First-principles data

We ran rev-vdW-DF2 on the band of the bend of CH bonded to two C and Hf (mixed with the C-C stretch of CH bonded to two C and Hf; the highest in wavenumber of 5 such; 2 modes per cell) at the reacting site before the step O-H* + O-Hf(C5H5)(NMe2)2* → (O)2Hf(C5H5)(NMe2)* + HNMe2 (earlier: HfCp(NMe2)3 binds at O-H and loses NMe2 as HNMe2) on amorphous SiO₂ with 4.1 OH/nm² (cell covering 1.5 square nanometres) (remark: not checked against measurements; one small patch, and a learned potential made the glass) and found that its IR intensity per cell from the dynamic dipole normal to the surface is 3.4 km/mol.
When the band of the antisymmetric Ge-H stretch of GeH3 bonded to Si (one mode per cell) at the reacting site after the step GeH4(g) → GeH3* + H* (at two bonded surface atoms (bare Si and bare Si)) on Si(110) surface with all other sites capped by H (cell covering 1.3 square nanometres) is calculated with DFT (PBEsol) (remark: not checked against measurements; the product may have lower forms; rough, from few k-points), the IR band intensity per simulation cell (sum over both field directions parallel to the surface) is 180 km/mol.